When Cs2SCl6 in Fm-3m is calculated with r2SCAN+rVV10, the distance to the next valence band is 0.32 eV.

We ran r2SCAN+rVV10 on In2GeTe4 in #82 and found that its distance to the next valence band is 1.31 eV.

When Au3La4O4Cl in #38 is calculated with r2SCAN meta-GGA, the distance to the next valence band is 0.98 eV.

When NaAtO3 in #62 is calculated with r2SCAN meta-GGA, the distance to the next valence band is 0.03 eV.

We ran r2SCAN meta-GGA on K2TmYO4 (potassium thulium yttrium oxide) in #10 and found that its distance to the next valence band is 0.00 eV.

We ran r2SCAN+rVV10 on RbAg2Zn2Br7 (rubidium silver zinc bromide) in #155 and found that its distance to the next valence band is 0.00 eV.

When NaAsS2 in #14 is calculated with r2SCAN meta-GGA, the distance to the next valence band is 0.02 eV.

We ran r2SCAN meta-GGA on RbNa2AsO4 in I-42m and found that its distance to the next valence band is 0.00 eV.

When Ba2BeZrS5 (barium beryllium zirconium sulfide) in #36 is calculated with r2SCAN+rVV10, the distance to the next valence band is 0.00 eV.

When RbRhS2O8 in #12 is calculated with r2SCAN meta-GGA, the distance to the next valence band is 0.22 eV.

When Al10Si2O19 in #36 is calculated with r2SCAN meta-GGA, the distance to the next valence band is 0.09 eV.

We ran r2SCAN meta-GGA on K3B6O10Cl in R3m and found that its distance to the next valence band is 0.06 eV.

We ran r2SCAN meta-GGA on HfCu2Se2S in #12 and found that its distance to the next valence band is 0.04 eV.

When Cs3NaHg2F8 (cesium sodium mercury fluoride) in #164 is calculated with r2SCAN meta-GGA, the distance to the next valence band is 0.00 eV.

We ran r2SCAN+rVV10 on Na3Dy2AcTe6 in C2/m and found that its distance to the next valence band is 0.00 eV.

When Nd3TaO7 (neodymium tantalum oxide) in #63 is calculated with r2SCAN meta-GGA, the distance to the next valence band is 0.03 eV.

When Y2Rb2TeS3 in #156 is calculated with r2SCAN+rVV10, the distance to the next valence band is 0.00 eV.

We ran r2SCAN+rVV10 on promethium(III) chloride in #194 and found that its distance to the next valence band is 0.50 eV.

When C18H10F4 in P-1 is calculated with r2SCAN+rVV10, the distance to the next valence band is 0.63 eV.

We ran r2SCAN+rVV10 on C17H16N4O2 in #2 and found that its distance to the next valence band is 0.02 eV.

When C11H14N4 in #2 is calculated with r2SCAN+rVV10, the distance to the next valence band is 0.01 eV.

When SrCaIn4O8 (strontium calcium indium oxide) in #160 is calculated with r2SCAN meta-GGA, the distance to the next valence band is 0.00 eV.

We ran r2SCAN+rVV10 on C34H28N6O2 in #2 and found that its distance to the next valence band is 0.05 eV.

We ran r2SCAN+rVV10 on Ag2GeBr4 in #43 and found that its distance to the next valence band is 0.00 eV.